compound & space group & system & method & remark & ω$_{max}$(Γ) [cm^-1] \\
\hline
F$_3$KLi$_2$ & Immm, No. 71 & +1.6% biaxial strain in the (010) plane, other dimensions held & PET-MAD-S 1.6 (machine-learned potential) & without LO-TO splitting & 456 \\